Computed values

## substitutional Mg on the Ga site plus added H near the a-SiO2/a-InGaZnO4 heterointerface (interface model 2), 3.9 Å into the amorphous InGaZnO4 from interface 1
hybrid DFT (HSE06) results
remark: one site in one model; not checked against measurements
passivation reaction energy (negative if exothermic) exchanging atoms with H2 molecules (Fermi level at mid-gap of amorphous InGaZnO4): -2.15 eV